{"formula": "AgAlCd2Se4", "sg": "#1", "case": "P1 order with 50% unlike pairs", "xc": "GGA-PBEsol", "energy relative to the Cm order [meV/atom]": 0.053}
{"formula": "SSe3Si2", "sg": "#12", "case": "C2/m order with 0% unlike pairs", "xc": "r²SCAN+D3(BJ)", "energy relative to the Cm order [meV/atom]": -0.182}
{"formula": "Cd2Hg2S3Se3Zn2", "sg": "#1", "case": "P1 order with 50% unlike pairs", "xc": "GGA-PBEsol", "energy relative to the Cm order [meV/atom]": -0.758}
{"formula": "CdCu2Se3SnTe", "sg": "#38", "xc": "r²SCAN0", "remark": "doubtful: it includes the strain energy of another functional's geometry", "energy relative to the Cm order [meV/atom]": 7.553}